DFT results

* monoclinic (P21/c) HfO2 with La on 12.5% of the cation sites, Ge on 6.25% of the cation sites and compensating vacancies on 3.12% of the O sites, stress-free, one quasi-random Hf26La4Ge2O62 cell: HSE06 (remark: not checked against measurements; the monoclinic phase is strongly distorted) shortest edge of the pseudocubic cell 5.174 Å, middle edge of the pseudocubic cell 5.174 Å, longest edge of the pseudocubic cell 5.383 Å
* tetragonal (P42/nmc) Hf0.5Zr0.5O2 with Ti on 6.25% of the cation sites, clamped to the polar phase's (001) plane at 0% biaxial strain, in its own lowest orientation, one quasi-random Hf15Zr15Ti2O64 cell: r²SCAN+rVV10 (remark: not checked against measurements) shortest edge of the pseudocubic cell 5.019 Å, middle edge of the pseudocubic cell 5.065 Å, longest edge of the pseudocubic cell 5.243 Å
* tetragonal (P42/nmc) Hf0.5Zr0.5O2 with Al on 6.25% of the cation sites and compensating vacancies on 1.56% of the O sites, clamped to the polar phase's (111) plane at +1% biaxial strain, in its own lowest orientation, one quasi-random Hf15Zr15Al2O63 cell: r²SCAN+rVV10 (remark: not checked against measurements; the tetragonal cell is distorted, and is tetragonal only on average) shortest edge of the pseudocubic cell 5.056 Å, middle edge of the pseudocubic cell 5.057 Å, longest edge of the pseudocubic cell 5.206 Å
* Ti-doped antipolar orthorhombic Pbca HfO₂ with 6.25% of the cation sites occupied by Ti, Hf₃₀Ti₂O₆₄ SQS supercell, one configuration, matched to the polar phase's (001) plane at -2% biaxial strain, own lowest-energy orientation: r2SCAN (remark: not checked against measurements) shortest edge of the pseudocubic cell 4.911 Å, middle edge of the pseudocubic cell 5.137 Å, longest edge of the pseudocubic cell 5.217 Å
* non-polar Pbcn phase of HfO₂ with 6.25% of the cations replaced by Al and 6.25% by Ta, no applied stress, one SQS realization with cell contents Hf₂₈Al₂Ta₂O₆₄: PBEsol (remark: not checked against measurements) shortest edge of the pseudocubic cell 4.870 Å, middle edge of the pseudocubic cell 5.159 Å, longest edge of the pseudocubic cell 5.674 Å
* tetragonal (P42/nmc) phase of HfO₂ doped with Sc on 6.25% of cation sites, with 1.56% of the O sites vacant for charge compensation, Hf₃₀Sc₂O₆₃ SQS supercell, one configuration, matched to the polar phase's (111) plane at +2% biaxial strain, own lowest-energy orientation: r²SCAN+rVV10 (remark: not checked against measurements; the tetragonal cell is distorted, and is tetragonal only on average) shortest edge of the pseudocubic cell 5.078 Å, middle edge of the pseudocubic cell 5.078 Å, longest edge of the pseudocubic cell 5.196 Å
* monoclinic (P21/c) Hf0.5Zr0.5O2 with Ge on 6.25% of the cation sites, clamped to the polar phase's (111) plane at +1% biaxial strain, in its own lowest orientation, one quasi-random Hf15Zr15Ge2O64 cell: LDA (remark: not checked against measurements; the monoclinic phase is strongly distorted) shortest edge of the pseudocubic cell 5.025 Å, middle edge of the pseudocubic cell 5.126 Å, longest edge of the pseudocubic cell 5.349 Å
* tetragonal (P42/nmc) phase of ZrO₂ doped with Tm on 12.5% of cation sites, with 3.12% of the O sites vacant for charge compensation, no applied stress, one SQS realization with cell contents Zr₂₈Tm₄O₆₂: r2SCAN (remark: not checked against measurements) shortest edge of the pseudocubic cell 5.126 Å, middle edge of the pseudocubic cell 5.131 Å, longest edge of the pseudocubic cell 5.177 Å
* vacancy-compensated antipolar Pbca-HfO₂ (6.25 cation% La, 3.12 cation% Ce, 1.56% of O sites vacant), no applied stress, one SQS realization with cell contents Hf₂₉La₂CeO₆₃: LDA (remark: not checked against measurements) shortest edge of the pseudocubic cell 4.993 Å, middle edge of the pseudocubic cell 5.069 Å, longest edge of the pseudocubic cell 5.208 Å
* antipolar orthorhombic Pbca Hf₀.₅Zr₀.₅O₂ with a lutetium cation fraction of 18.8% and a compensating oxygen-vacancy concentration of 4.69% of O sites, no applied stress, one SQS realization with cell contents Hf₁₃Zr₁₃Lu₆O₆₁: r2SCAN (remark: not checked against measurements; a more distorted form of the stress-free antipolar phase is lower) shortest edge of the pseudocubic cell 5.104 Å, middle edge of the pseudocubic cell 5.136 Å, longest edge of the pseudocubic cell 5.215 Å
* monoclinic P21/c phase of ZrO₂ with 3.12% uncompensated vacancies on the O sublattice, coherent with the polar phase's (001) plane at +2% biaxial strain, in its own energetically preferred orientation, Zr₃₂O₆₂ simulation cell: r²SCAN+rVV10 (remark: not checked against measurements) shortest edge of the pseudocubic cell 5.149 Å, middle edge of the pseudocubic cell 5.164 Å, longest edge of the pseudocubic cell 5.374 Å
* tetragonal (P42/nmc) Hf0.5Zr0.5O2 with V on 12.5% of the cation sites and N on 6.25% of the anion sites, stress-free, one quasi-random Hf14Zr14V4O60N4 cell: r²SCAN+rVV10 (remark: not checked against measurements; the tetragonal cell is distorted, and is tetragonal only on average) shortest edge of the pseudocubic cell 5.044 Å, middle edge of the pseudocubic cell 5.046 Å, longest edge of the pseudocubic cell 5.231 Å
* tetragonal (P42/nmc) phase of Hf₀.₅Zr₀.₅O₂ doped with Gd on 6.25% of cation sites, with 1.56% of the O sites vacant for charge compensation, Hf₁₅Zr₁₅Gd₂O₆₃ SQS supercell, one configuration, matched to the polar phase's (111) plane at +1% biaxial strain, own lowest-energy orientation: PBEsol (remark: not checked against measurements; the tetragonal cell is distorted, and is tetragonal only on average) shortest edge of the pseudocubic cell 5.101 Å, middle edge of the pseudocubic cell 5.110 Å, longest edge of the pseudocubic cell 5.199 Å
* antipolar orthorhombic Pbca HfO₂ with a manganese cation fraction of 9.38% and a compensating oxygen-vacancy concentration of 4.69% of O sites, no applied stress, one SQS realization with cell contents Hf₂₉Mn₃O₆₁: r²SCAN+rVV10 (remark: not checked against measurements) shortest edge of the pseudocubic cell 5.011 Å, middle edge of the pseudocubic cell 5.075 Å, longest edge of the pseudocubic cell 5.170 Å
* monoclinic P21/c HfO₂ with 6.25% of the cation sites substituted by W and 3.12% left vacant for charge compensation, no applied stress, one SQS realization with cell contents Hf₂₉W₂O₆₄: r2SCAN (remark: not checked against measurements) shortest edge of the pseudocubic cell 5.104 Å, middle edge of the pseudocubic cell 5.176 Å, longest edge of the pseudocubic cell 5.264 Å
* tetragonal (P42/nmc) phase of Hf₀.₅Zr₀.₅O₂ doped with Ca on 6.25% of cation sites, with 3.12% of the O sites vacant for charge compensation, Hf₁₅Zr₁₅Ca₂O₆₂ SQS supercell, one configuration, matched to the polar phase's (111) plane at +2% biaxial strain, own lowest-energy orientation: r²SCAN+rVV10 (remark: not checked against measurements; the tetragonal cell is distorted, and is tetragonal only on average) shortest edge of the pseudocubic cell 5.117 Å, middle edge of the pseudocubic cell 5.120 Å, longest edge of the pseudocubic cell 5.215 Å
* tetragonal (P42/nmc) phase of ZrO₂ doped with Al on 6.25% of cation sites, with 1.56% of the O sites vacant for charge compensation, Zr₃₀Al₂O₆₃ SQS supercell, one configuration, matched to the polar phase's (111) plane at -2% biaxial strain, own lowest-energy orientation: r2SCAN (remark: not checked against measurements; the tetragonal cell has distorted in this method) shortest edge of the pseudocubic cell 5.088 Å, middle edge of the pseudocubic cell 5.093 Å, longest edge of the pseudocubic cell 5.252 Å
* t-Hf₀.₅Zr₀.₅O₂ (space group P42/nmc) co-doped with 6.25% Al and 6.25% Ga on cation sites plus 3.12% compensating V_O per O site, no applied stress, one SQS realization with cell contents Hf₁₄Zr₁₄Al₂Ga₂O₆₂: HSE06 (remark: not checked against measurements; the tetragonal cell is distorted, and is tetragonal only on average) shortest edge of the pseudocubic cell 5.038 Å, middle edge of the pseudocubic cell 5.085 Å, longest edge of the pseudocubic cell 5.224 Å
* aluminum- and scandium-doped HfO₂ in the nonpolar Pbcn o-phase (6.25% and 6.25% of cation sites, respectively) with a compensating oxygen deficiency of 3.12% of the O sites, no applied stress, one SQS realization with cell contents Hf₂₈Al₂Sc₂O₆₂: r2SCAN (remark: not checked against measurements) shortest edge of the pseudocubic cell 4.906 Å, middle edge of the pseudocubic cell 5.189 Å, longest edge of the pseudocubic cell 5.674 Å
* ZrO₂:Tm (18.8 cat%) in the monoclinic P21/c phase with compensating V_O on 4.69% of sites, no applied stress, one SQS realization with cell contents Zr₂₆Tm₆O₆₁: r2SCAN (remark: not checked against measurements; the monoclinic phase is strongly distorted) shortest edge of the pseudocubic cell 5.211 Å, middle edge of the pseudocubic cell 5.214 Å, longest edge of the pseudocubic cell 5.348 Å
* tetragonal (P42/nmc) ZrO2 with In on 12.5% of the cation sites and Nb on 12.5% of the cation sites, stress-free, one quasi-random Zr24In4Nb4O64 cell: PBEsol (remark: not checked against measurements) shortest edge of the pseudocubic cell 5.072 Å, middle edge of the pseudocubic cell 5.073 Å, longest edge of the pseudocubic cell 5.228 Å
* Hf₀.₅Zr₀.₅O₂:Sr (3.12 cat%) in the monoclinic P21/c phase with compensating V_O on 1.56% of sites, Zr₁₆Hf₁₅SrO₆₃ SQS supercell, one configuration, matched to the polar phase's (001) plane at 0% biaxial strain, own lowest-energy orientation: r2SCAN (remark: not checked against measurements) shortest edge of the pseudocubic cell 5.057 Å, middle edge of the pseudocubic cell 5.278 Å, longest edge of the pseudocubic cell 5.309 Å
* tetragonal (P42/nmc) phase of ZrO₂ doped with Cr on 18.8% of cation sites, with 4.69% of the O sites vacant for charge compensation, no applied stress, one SQS realization with cell contents Zr₂₆Cr₆O₆₁: r2SCAN (remark: not checked against measurements; the tetragonal cell is distorted, and is tetragonal only on average) shortest edge of the pseudocubic cell 5.053 Å, middle edge of the pseudocubic cell 5.089 Å, longest edge of the pseudocubic cell 5.119 Å
* cerium-doped Hf₀.₂₅Zr₀.₇₅O₂, monoclinic P21/c polymorph, 6.25% cation-site doping, no applied stress, one SQS realization with cell contents Zr₂₃Hf₇Ce₂O₆₄: HSE06 (remark: not checked against measurements) shortest edge of the pseudocubic cell 5.172 Å, middle edge of the pseudocubic cell 5.207 Å, longest edge of the pseudocubic cell 5.347 Å
* tetragonal (P42/nmc) phase of HfO₂ doped with Sc on 12.5% of cation sites, with 3.12% of the O sites vacant for charge compensation, Hf₂₈Sc₄O₆₂ SQS supercell, one configuration, matched to the polar phase's (001) plane at +2% biaxial strain, own lowest-energy orientation: LDA (remark: not checked against measurements; the tetragonal cell is distorted, and is tetragonal only on average) shortest edge of the pseudocubic cell 4.980 Å, middle edge of the pseudocubic cell 5.086 Å, longest edge of the pseudocubic cell 5.257 Å
* t-Hf₀.₅Zr₀.₅O₂ (space group P42/nmc) co-doped with 6.25% Al and 6.25% Gd on cation sites plus 3.12% compensating V_O per O site, no applied stress, one SQS realization with cell contents Hf₁₄Zr₁₄Al₂Gd₂O₆₂: LDA (remark: not checked against measurements; the tetragonal cell is distorted, and is tetragonal only on average) shortest edge of the pseudocubic cell 5.047 Å, middle edge of the pseudocubic cell 5.051 Å, longest edge of the pseudocubic cell 5.096 Å
* antipolar orthorhombic (Pbca) HfO2 with Se on 6.25% of the anion sites, Hf₃₂O₆₀Se₄ supercell, cell shape and volume relaxed to zero stress: r²SCAN+rVV10 (remark: not checked against measurements) shortest edge of the pseudocubic cell 5.069 Å, middle edge of the pseudocubic cell 5.122 Å, longest edge of the pseudocubic cell 5.317 Å
* antipolar Pbca-Hf₀.₂₅Zr₀.₇₅O₂ with 6.25% O-site vacancies that are not charge-compensated, no applied stress, one SQS realization with cell contents Zr₂₄Hf₈O₆₀: LDA (remark: not checked against measurements) shortest edge of the pseudocubic cell 4.972 Å, middle edge of the pseudocubic cell 4.981 Å, longest edge of the pseudocubic cell 5.204 Å
* monoclinic (P21/c) HfO2 with Yb on 18.8% of the cation sites and compensating vacancies on 4.69% of the O sites, stress-free, one quasi-random Hf26Yb6O61 cell: PBEsol (remark: not checked against measurements) shortest edge of the pseudocubic cell 5.162 Å, middle edge of the pseudocubic cell 5.187 Å, longest edge of the pseudocubic cell 5.306 Å
* tetragonal (P42/nmc) phase of HfO₂ doped with Y on 6.25% of cation sites, with 1.56% of the O sites vacant for charge compensation, Hf₃₀Y₂O₆₃ SQS supercell, one configuration, matched to the polar phase's (001) plane at -2% biaxial strain, own lowest-energy orientation: PBEsol (remark: not checked against measurements) shortest edge of the pseudocubic cell 4.932 Å, middle edge of the pseudocubic cell 5.110 Å, longest edge of the pseudocubic cell 5.136 Å
* monoclinic (P21/c) HfO2 with Al on 6.25% of the cation sites and compensating vacancies on 1.56% of the O sites, clamped to the polar phase's (111) plane at 0% biaxial strain, in its own lowest orientation, one quasi-random Hf30Al2O63 cell: PBEsol (remark: not checked against measurements; the monoclinic phase is strongly distorted) shortest edge of the pseudocubic cell 5.027 Å, middle edge of the pseudocubic cell 5.142 Å, longest edge of the pseudocubic cell 5.374 Å
* polar Pca2₁ ZrO₂ containing Ba on 3.12% of cation sites together with compensating O-site vacancies on 1.56% of O sites, Zr₃₁BaO₆₃ SQS supercell, one configuration, matched to the polar phase's (111) plane at -2% biaxial strain, own lowest-energy orientation: r2SCAN (remark: not checked against measurements) shortest edge of the pseudocubic cell 5.039 Å, middle edge of the pseudocubic cell 5.089 Å, longest edge of the pseudocubic cell 5.260 Å